DFT results

Task: estimate the HISS result for interstitial hydrogen near the interface between amorphous HfO₂ and the underlying amorphous In₃GaZn₂O₈ (6.3 Å into the amorphous In3GaZn2O8 from interface 1, bonded to 1 O at charge +1, bonded to 2 In at charge -1) (remark: one site in one model; shallow levels aren't counted).
Answer: stable charge state across the a-In₃GaZn₂O₈ band gap 1 e

Q: What does r²SCAN give for W_In defect near the interface between amorphous Al₂O₃ and the amorphous In₃GaZn₂O₈ beneath it (2.5 Å into the amorphous In3GaZn2O8 from interface 1) (remark: one site in one model; shallow levels aren't counted)?
A: The stable charge state across the a-In₃GaZn₂O₈ band gap is 3 e.